First-principles data

Task: estimate the DFT-r2SCAN result for an O atom (bonded to 3 Ga; 3.21 Å from the defect) at an O vacancy (charge 0; the missing O was bonded to 1 In, 1 Ga and 1 Zn; nearest metals Ga at 1.5 Å, In at 1.9 Å, Zn at 3.0 Å, Zn at 3.4 Å and Zn at 3.7 Å) in amorphous InGaZnO4 with a low mass density of 5.24 g cm⁻³ (remark: such values missed their lab check; a learned potential made the glass).
Answer: C_Q(¹⁷O) 4.49 MHz and EFG asymmetry parameter η 0.60